Task: estimate the WC result for a (001) slab of Cr<sub>2</sub>NiTe<sub>4</sub> (C2/m) (17.9 Å film).
Answer: total magnetic moment per atom 0.86 μB per atom

Q: What does DFT (PBEsol) give for a (110) slab of antifluorite potassium chloroplatinate (Fm-3m) (6.9 Å film)?
A: The ionization energy is 6.93 eV.

Q: What does DFT (PBE) give for a (110) slab of ordered Mg<sub>0.5</sub>Zn<sub>0.5</sub>O (P4/mmm) (4.3 Å film)?
A: The average nearest-neighbor distance is 2.127 Å, the slab thickness between the outermost nuclei is 2.273 Å and the shortest interatomic contact is 2.110 Å.

Q: What does SevenNet-0 (machine-learned potential) give for AlIn<sub>2</sub>Sb<sub>3</sub> (I-4m2)?
A: The volume is 34.4 Å³ per atom.

Task: estimate the DFT (PBE) result for neutral V<sub>P</sub> in boron monophosphide (I-4m2) (under +1.6% of biaxial strain in the (001) plane, 32-atom cell, P-rich).
Answer: defect formation enthalpy ΔH<sub>f</sub> 5.72 eV

Q: What does DFT (PBEsol) give for a (11-20) slab of Sn<sub>2</sub>ZnNiMg<sub>2</sub> (R3m) (8.7 Å film)?
A: The workfunction is 4.11 eV.

Task: estimate the HSE06@PBE result for a 2D slab of BiSbSeTe<sub>2</sub> (Pm) (2 layers) (remark: doubtful).
Answer: E<sub>vac</sub> − E<sub>CBM</sub> 4.24 eV

Q: What does DFT-LDA give for a (001) slab of platinum digermanide (Pnnm) (5.8 Å film)?
A: The workfunction is 4.93 eV.

Task: estimate the SevenNet-l3i5 (machine-learned potential) result for Co<sub>2</sub>MoTa<sub>3</sub> (Fmm2).
Answer: E<sub>f</sub> -0.23 eV per atom

Q: What does DFT (PBE) give for a (010) slab of Ga<sub>3</sub>AsSb<sub>2</sub> (Imm2) (19.0 Å film)?
A: The E<sub>vac</sub> − E<sub>CBM</sub> is 4.22 eV.

Task: estimate the PW91 result for a (001) slab of MoTa<sub>2</sub> (Fmmm) (6.8 Å film).
Answer: workfunction 4.72 eV

Q: What does SevenNet-l3i5 (machine-learned potential) give for a (010) slab of In<sub>2</sub>SbBi (P2<sub>1</sub>/m) (9.7 Å film)?
A: The surface energy σ is 0.35 J m⁻².

Task: estimate the HSE03 result for neutral V<sub>In</sub> in InSc<sub>2</sub>N<sub>3</sub> (P-3m1) (48-atom cell) (remark: doubtful).
Answer: total spin magnetic moment of the cell 1.007 Bohr magnetons

Q: What does rSCAN give for yttrium trifluoride (P-3m1)?
A: The calculated E<sub>gap</sub> is 8.45 eV.

Task: estimate the HSE06 hybrid DFT result for Br substituting for Se in a sheet of Sb2SeTe2 (under +0.75% of biaxial strain in its plane, 25% Br).
Answer: calculated widest gap in the density of states around E<sub>F</sub> 0.993 eV and calculated E<sub>gap</sub> (HOMO-LUMO) 0.000 eV

Q: What does DFT (PBE) give for the (11-20) surface of HfTiC2 (R-3m) (9.6 Å film)?
A: The D(E) averaged from about 0.2 eV below to about 0.2 eV above E<sub>F</sub> is 0.340 states/eV per atom.

Q: What does DFT (PBEsol) give for a (010) slab of ordered ZnS<sub>0.75</sub>Se<sub>0.25</sub> (Cm) (9.6 Å film)?
A: The calculated direct band gap is 2.424 eV.

Q: What does r2SCAN meta-GGA give for a (100) slab of ordered TiGe<sub>0.5</sub>Si<sub>1.5</sub> (C2) (4.2 Å film)?
A: The workfunction is 4.27 eV.

Q: What does DFT-LDA give for YCoO3 (R-3c)?
A: The calculated direct band gap is 0.214 eV.

Task: estimate the WC result for a (010) slab of ordered PtGe<sub>0.5</sub>Si<sub>0.5</sub> (Pmc2<sub>1</sub>) (12.1 Å film).
Answer: workfunction 4.70 eV

Task: estimate the r2SCAN+D3(BJ) result for the (11-20) surface of InAlPAs (P3m1) (8.2 Å film).
Answer: ionization energy 5.72 eV

Q: What does r2SCAN meta-GGA give for Sn2GeSi (R3m)?
A: The D(E) averaged from about 0.4 eV below to about 0.4 eV above E<sub>F</sub> is 0.144 states/eV per atom.

Q: What does SCAN give for CuPt (P4/mmm) (remark: doubtful: the cell and its end members may not have kept one structure)?
A: The ΔE<sub>mix</sub> vs. Fm-3m Pt and Fm-3m Cu is -177.3 meV atom⁻¹.

Q: What does DFT (PBEsol) give for Y<sub>2</sub>In<sub>5</sub>ScN<sub>8</sub> (Pm)?
A: The electron effective mass is 0.13 m₀.

Q: What does DFT-LDA give for a neutral Zn vacancy (site 2 of 2) in MgZn2Te3 (P-4m2) (24-atom cell, from the pure elements) (remark: doubtful: it includes the strain energy of another functional's geometry)?
A: The defect formation enthalpy ΔH<sub>f</sub> is 2.45 eV.

Task: estimate the PBE+D3 result for a (100) slab of calcium pernitride (I4/mmm) (3.6 Å film).
Answer: surface energy σ 0.77 J m⁻²

Task: estimate the rSCAN result for a (10-10) slab of aluminium nitride (5.4 Å film) (remark: doubtful: it includes the strain energy of another functional's geometry).
Answer: surface energy σ 2.22 J m⁻²

Q: What does DFT-LDA give for a (001) slab of face-centered cubic ruthenium metal (13.1 Å film)?
A: The surface energy σ is 3.63 J m⁻².

Q: What does vdW-DF-cx give for a 2D slab of ordered Al<sub>0.5</sub>Ga<sub>0.5</sub>N?
A: The ionization energy is 5.45 eV.

Task: estimate the PBE+D3(BJ) result for GaAl<sub>3</sub>In<sub>4</sub>S<sub>3</sub>Se<sub>5</sub> (Pm).
Answer: E<sub>f</sub> -0.61 eV per atom

Task: estimate the DFT (PBEsol) result for a (110) slab of B1 zinc(II) oxide (9.1 Å film).
Answer: surface energy σ 1.63 J m⁻²

Task: estimate the PET-OMat-S (machine-learned potential) result for a (100) slab of VHfO<sub>4</sub> (Cmmm) (6.5 Å film).
Answer: surface energy σ 0.55 J m⁻²